Calculated properties

DFT-r2SCAN predicts that KCaAs (potassium calcium arsenide) (P4/nmm, no. 129) (remark: doubtful) has a m_h* (harmonic average over directions) of 2.329 m₀. DFT-r2SCAN gives Ge1 Lu2 Mg1 O6 (R3, no. 146) (remark: doubtful: two programs disagree under PBEsol) a m_h* (harmonic average over directions) of 2.194 m₀. DFT-PBEsol gives I1 K1 Pb1 Se1 (R3m, no. 160) (remark: doubtful) a m_h* (harmonic average over directions) of 1.187 m₀. DFT-PBEsol predicts that PbMg₅Se₆ (lead magnesium selenide) (C2/m, no. 12) has a m_h* (harmonic average over directions) of 0.622 m₀, a polycrystalline shear modulus in the Voigt-Reuss-Hill approximation of 36.89 GPa, a Young's modulus (Voigt–Reuss–Hill average) of 92.29 GPa, a Voigt-Reuss-Hill Poisson ratio ν_VRH of 0.251 and a longitudinal wave velocity of the polycrystalline aggregate of 4.660 km s⁻¹. DFT (LDA) predicts that Al2SeSCl2 (P-1) has a m_h* (harmonic average over directions) of 1.020 m₀, a polycrystalline shear modulus in the Voigt-Reuss-Hill approximation of 11.29 GPa, a Young's modulus (Voigt–Reuss–Hill average) of 28.75 GPa, a maximum zone-centre phonon frequency ω_max of the modelled cell of 553.9 cm^-1 and a Voigt-Reuss-Hill Poisson ratio ν_VRH of 0.273. vdW-DF-C09 predicts that LiAlSe₂ (lithium aluminum selenide) (P4̄m2, no. 115) (remark: doubtful) has a m_h* (harmonic average over directions) of 0.979 m₀. DFT (LDA) gives RhInBr₆ (rhodium indium bromide) (C2, no. 5) (remark: doubtful) a m_h* (harmonic average over directions) of 1.576 m₀. DFT-PBEsol gives CaAl₂Se₄ (calcium aluminum selenide) (I4̄, no. 82) (remark: doubtful: two programs disagree under PBEsol) a m_h* (harmonic average over directions) of 1.494 m₀. HLE16 predicts that As3 Cs2 P1 Rb2 Zn4 (Cm, no. 8) has a m_h* (harmonic average over directions) of 0.203 m₀. DFT-r2SCAN gives CuZnAlSe₃ (copper zinc aluminum selenide) (Cm, no. 8) (remark: doubtful) a m_h* (harmonic average over directions) of 0.889 m₀. DFT-r2SCAN gives Ba4 H1 I1 N2 (R3̄m, no. 166) a m_h* (harmonic average over directions) of 1.401 m₀. DFT-PBEsol gives Cd2 Hg1 S3 Se1 Zn1 (Pmm2, no. 25) a m_h* (harmonic average over directions) of 0.181 m₀, a polycrystalline shear modulus in the Voigt-Reuss-Hill approximation of 19.49 GPa, a Young's modulus (Voigt–Reuss–Hill average) of 52.92 GPa, a maximum zone-centre phonon frequency ω_max of the modelled cell of 298.1 cm^-1, a Cd₂HgZnSe₄–Cd₂HgZnS₄ mixing energy (Pmm2 endmembers as reference) of 5.766 meV atom⁻¹ and a Voigt-Reuss-Hill Poisson ratio ν_VRH of 0.358. MGGAC gives Br4 Ca2 I2 K1 Na1 (Amm2, no. 38) (remark: doubtful) a m_h* (harmonic average over directions) of 1.226 m₀. DFT-r2SCAN gives Cd1 Se4 Te1 Zn4 (R3m, no. 160) (remark: doubtful: the gap is so narrow that the bands may be inverted) a m_h* (harmonic average over directions) of 0.274 m₀. optB88-vdW predicts that SrAg2SiS4 (I222) has a m_h* (harmonic average over directions) of 0.428 m₀. DFT-r2SCAN gives CsTaO3 (Cmmm) (remark: doubtful) a m_h* (harmonic average over directions) of 1.958 m₀.